DFT results

compound; case; functional; remark; potential energy of interaction with the atoms 2 Å apart [eV]
isolated P⁰–Mo⁰ atom pair; lowest electronic state found, relative to the separate atoms; scalar-relativistic MP2; not checked against measurements; -2.216